Task: estimate the HSE06 on r²SCAN+rVV10 geometries result for ZrO2 (polar orthorhombic, No. 29) doped with Y and W on 12.5% and 6.25% of the cation sites respectively (fully relaxed, one Zr26Y4W2O64 SQS, lowest unconstrained polarization switching pathway found for 32 f.u.) (remark: not checked against measurements; the path passes a structure below both polar states).
Answer: ferroelectric switching barrier 5.0 meV per formula unit

Task: estimate the DFT-LDA result for cerium-doped ZrO2 in the polar Pca2_1 phase, Ce on 6.25% of cation sites (uniform cation-plane-crossing switching path through Pbcm (oxygen crosses), (001) film, ε_biax = +3%, one quasirandom Zr30Ce2O64 cell) (remark: not checked against measurements).
Answer: ferroelectric switching barrier 125.9 meV per formula unit, relative energy of the reversed state (initial state = 0, dopants not redistributed) -0.1 meV per formula unit and spontaneous polarization Ps (half the switched charge along c) 71.0 μC/cm²

Q: What does r²SCAN+rVV10 give for wurtzite AlN co-doped with Ca (8.33% of cation sites) and Zr (8.33% of cation sites) (film orientation (0001), -1% biaxial strain, single quasi-random Al40Ca4Zr4N48 supercell, lowest unconstrained path located for switching 48 formula units) (remark: not checked against measurements)?
A: The ferroelectric switching barrier is 74.6 meV per formula unit.

Q: What does GGA-PBEsol give for wurtzite AlN with B on 4.17% of the cation sites and Gd on 4.17% of the cation sites (stress-free, one quasi-random Al44B2Gd2N48 cell, lowest unconstrained path found for polarization reversal in 48 formula units) (remark: not checked against measurements)?
A: The ferroelectric switching barrier is 76.6 meV per formula unit.

Q: What does HSE06 on r²SCAN+rVV10 geometries give for wurtzite AlN co-doped with Mg (8.33% of cation sites) and Zr (8.33% of cation sites) ((0001) thin film, in-plane biaxial strain -3%, one Al40Mg4Zr4N48 quasirandom supercell, homogeneous ferroelectric switching along the path through the planar h-BN-like configuration) (remark: not checked against measurements)?
A: The ferroelectric switching barrier is 547.9 meV per formula unit.

Q: What does r²SCAN+rVV10 give for wz-AlN with O impurities on 6.25% of anion lattice sites, compensated by vacancies on 2.08% of cation lattice sites ((0001) film at -1% biaxial strain, Al47N45O3 cell, uniform polarization reversal through the layered hexagonal structure) (remark: not checked against measurements)?
A: The ferroelectric switching barrier is 482.8 meV per formula unit and the relative energy of the reversed state (initial state = 0, dopants not redistributed) is 0.0 meV per formula unit.

Q: What does DFT-LDA give for polar orthorhombic (Pca21) Hf0.5Zr0.5O2 with Ba on 3.12% of the cation sites and compensating vacancies on 1.56% of the O sites (uniform cation-plane-crossing switching path through Pbcm (oxygen crosses), (111) film, ε_biax = -3%, one quasirandom Zr16Hf15BaO63 cell) (remark: not checked against measurements)?
A: The ferroelectric switching barrier is 108.0 meV per formula unit, the relative energy of the reversed state (initial state = 0, dopants not redistributed) is -9.2 meV per formula unit and the spontaneous polarization Ps (half the switched charge along c) is 60.5 μC/cm².

Task: estimate the GGA-PBEsol result for Y-doped ferroelectric HfO2 (Pca21, 6.25% cation substitution, 1.56% of O sites vacant for charge compensation) with dopants filling adjacent (001) cation planes one after another (unclamped Hf30Y2O63 supercell, homogeneous polarization inversion via centrosymmetric Pbcm, O shifting across the cation planes) (remark: not checked against measurements).
Answer: ferroelectric switching barrier 157.6 meV per formula unit, relative energy of the reversed state (initial state = 0, dopants not redistributed) -0.1 meV per formula unit and spontaneous polarization Ps (half the switched charge along c) 65.8 μC/cm²

Q: What does r²SCAN+rVV10 give for polar orthorhombic (Pca21) ZrO2 with In on 6.25% of the cation sites and compensating vacancies on 1.56% of the O sites (film orientation (001), 0% biaxial strain, single quasi-random Zr30In2O63 supercell, lowest unconstrained path located for switching 32 formula units) (remark: not checked against measurements; its saddle is one of uniform reversal)?
A: The ferroelectric switching barrier is 30.7 meV per formula unit.

Q: What does GGA-PBEsol give for Se-for-anion substituted Pca21 HfO2, 1.56% of the anion sites (polar–spacer layer exchange pathway, uniform ferroelectric switching in a Hf32O63Se supercell at zero stress) (remark: not checked against measurements)?
A: The ferroelectric switching barrier is 75.7 meV per formula unit, the relative energy of the reversed state (initial state = 0, dopants not redistributed) is 25.5 meV per formula unit and the spontaneous polarization Ps (half the switched charge along c) is 52.8 μC/cm².

Q: What does r²SCAN+rVV10 give for polar orthorhombic (Pca21) ZrO2 (film orientation (011), +2% biaxial strain, lowest unconstrained path located for switching 32 formula units) (remark: not checked against measurements)?
A: The ferroelectric switching barrier is 23.2 meV per formula unit.

Q: What does HSE06 on r²SCAN+rVV10 geometries give for polar orthorhombic (Pca21) ZrO2 with N on 3.12% of the anion sites and compensating vacancies on 1.56% of the O sites ((111) film, -2% biaxial, Zr32O61N2 cell, uniform switching via Pbcm (O across cation planes)) (remark: not checked against measurements)?
A: The ferroelectric switching barrier is 164.7 meV per formula unit.